A film with its surfaces parallel to the (100) planes of CrRh8 (~8 Å slab cut parallel to {110} of the cubic parent structure, with Co occupying the outermost Rh sites) was studied in GGA-PBEsol (remark: doubtful), where its calculated VBM–CBM gap equals 0.00 eV.

Within HSE, the (100) surface of ScTaCo2Bi2 (#31) (8.6 Å thick) is found to have a calculated VBM–CBM gap of 0.66 eV.

Within BEEF-vdW, the point defect Sr_Y (site 1 of 3) in Y3Sc2InN6 (#5) (1 in every 9 substituted) is found to have a substitution energy of 3.71 eV.

The point defect Mn_Cr in LaCr2Si2C (#123) (1 in every 8 substituted) was studied in GGA-PBEsol (remark: doubtful), where its near-Fermi-level density of states (DOS, window half-width ≈ 0.4 eV) equals 0.699 states/eV per atom, its spin polarisation of the electronic states near the Fermi level equals -2.27 %, its net magnetic moment of the simulation cell (spin only) equals 0.637 μ_B and its maximum local spin moment equals 1.011 μ_B.

Within r²SCAN, Ba2SrCa (#99) is found to have a near-Fermi-level density of states (DOS, window half-width ≈ 0.2 eV) of 1.166 states/eV per atom and an avg. Fermi velocity vF of 2.195 10⁵ m/s.

Within r²SCAN, ScNiAl (#189) is found to have a length of lattice vector a of 6.815 angstrom, a c-axis lattice parameter of 3.519 angstrom, a density ρ of 4.599 g/cm³, a ⟨dNN⟩ of 2.566 angstrom and a minimum interatomic distance of 2.437 angstrom.

Within PET-MAD-S 1.6 (machine-learned potential), In2Au6SnSb (Pmm2) is found to have a formation enthalpy of -0.10 eV atom⁻¹.

AgRh5Se8 (#119) was studied in r²SCAN, where its length of lattice vector a equals 7.385 angstrom and its c-axis lattice parameter equals 10.44 angstrom.

Cs8Rb2KNaAs4 (#44) was studied in GGA-PBEsol, where its formation enthalpy equals -0.30 eV atom⁻¹.

The point defect Co_Ni (site 1 of 5) in Ni12AgSn3 (#123) (Co doping level: 8.33%) was studied in HSE, where its near-Fermi-level density of states (DOS, window half-width ≈ 0.4 eV) equals 0.260 states/eV per atom, its spin polarisation of the electronic states near the Fermi level equals -5.07 %, its net magnetic moment of the simulation cell (spin only) equals 8.489 μ_B and its maximum local spin moment equals 2.224 μ_B.

Within PET-MAD-S 1.6 (machine-learned potential), Al3BP4 (#8) is found to have an average volume per atom of 18.2 Å3/atom.

Cd substituting for In in Pt7In (Fm-3m) (1 in 8) was studied in SG4, where its near-Fermi-level density of states (DOS, window half-width ≈ 0.4 eV) equals 1.142 states/eV per atom.

The point defect K_La in Ba2LaTaO6 (#148) (1 in every 4 substituted) was studied in mBEEF (remark: doubtful: it includes the strain energy of another functional's geometry), where its substitution energy equals 9.13 eV.

BaCu3O4 (Cmmm) was studied in HSE (remark: doubtful), where its calculated widest band gap in the vicinity of the Fermi level equals 2.629 eV, its calculated E_LUMO − E_HOMO equals 2.629 eV and its maximum local spin moment equals 0.647 μ_B.

Within HSE, the (110) surface of Ta4Ru (#87) (15.3 Å thick) is found to have an electron work function of 4.05 eV.

The neutral point defect V_Bi in SrBiAs (#63) (30-atom supercell) was studied in r²SCAN (remark: doubtful: the cells may differ in a second way, such as a distortion that only some of them made, so their differences needn't come from the stated change), where its near-Fermi-level density of states (DOS, window half-width ≈ 0.4 eV) equals 0.363 states/eV per atom.

Within SevenNet-0 (machine-learned potential), In4Bi3SbO8 (R-3m) is found to have an elastic constant C44 of 10.56 GPa, a highest phonon frequency at q = 0 for the cell used in the calculation of 519.2 cm⁻¹, an enthalpy of mixing ΔH_mix from the R-3m end members InBiO2 and InSbO2 of 1.786 meV per atom, a Poisson's ratio from the Hill-averaged bulk and shear moduli of 0.393, a longitudinal wave speed cL in a polycrystal of 4.053 km/s and a transverse wave speed cT in a polycrystalline solid of 1.705 km/s.

The (001) surface of K2OsBr6 (potassium hexabromoosmate) (#12) (11.9 Å thick) was studied in optPBE-vdW (remark: doubtful: it includes the strain energy of another functional's geometry), where its surface formation energy equals 0.18 J/m2.

Within r²SCAN, the (100) surface of BaIr2Sn2 (I4/mmm) (8.9 Å film) is found to have an electron work function of 3.74 eV.

The (010) surface of Ga2Al3P3Sb2 (#44) (10.1 Å thick) was studied in HSE, where its electron affinity (EA) equals 4.25 eV.

The (010) surface of BiAlTe3 (P21/m) (4.1 Å film) was studied in HSE, where its E_vac − E_VBM equals 5.93 eV.

Mn4Pd5Ag (P4/mmm) was studied in PET-OMat-S (machine-learned potential) (remark: not the ground state), where its elastic constant C11 equals 123.9 GPa, its elastic constant C12 equals 133.7 GPa, its elastic constant C13 equals 113.7 GPa, its elastic constant C33 equals 139.0 GPa and its elastic constant C44 equals 74.55 GPa.

In experiments on undoped CdTe (F-43m), the band gap is 1.45 eV (298 K). V substituting for Cd in cinnabar-type CdTe (P3121) (1 in 12) was studied in r2SCAN0, where its calculated widest band gap in the vicinity of the Fermi level equals 2.126 eV, its calculated E_LUMO − E_HOMO equals 2.126 eV, its net magnetic moment of the simulation cell (spin only) equals 3 μ_B and its maximum local spin moment equals 2.704 μ_B.

The neutral point defect V_Cd in MgCd2SSe2 (#71) (30-atom supercell, referenced to the pure elements) was studied in WC (remark: doubtful: it includes the strain energy of another functional's geometry), where its energy of formation equals 2.40 eV.

Ca2NiTe4O10Cl2 (#2) was studied in MS-B86bl, where its maximum local spin moment equals 1.606 μ_B.

Within rMS-RPBEl, Cu4Ge2S2Te3Se (P1) is found to have a calculated VBM–CBM gap of 0.00 eV.

Within SevenNet-0 (machine-learned potential), Ba4Zn2As2BiSb (#6) is found to have a compression modulus of 27 GPa.

Within GGA-PBEsol, the (001) surface of YCo2In (#51) (21.2 Å thick) is found to have a net magnetic moment μ of 0.51 μB/atom.

The (010) surface of SrSnS2 (Cm) (5.9 Å film) was studied in DFT-LDA, where its E_vac − E_VBM equals 4.19 eV.

The (110) surface of Cs2RbScF6 (#225) (9.9 Å thick) was studied in HSE, where its calculated VBM–CBM gap equals 7.12 eV.

Within optB88-vdW, the neutral point defect Sn_Pt in TaSn2Pt2Se10 (#164) (45-atom supercell) is found to have a near-Fermi-level density of states (DOS, window half-width ≈ 0.4 eV) of 0.214 states/eV per atom.

The (10-11) surface of MgZn2N2 (#164) (7.7 Å thick) was studied in r2SCAN+D3(BJ), where its surface formation energy equals 1.43 J/m2.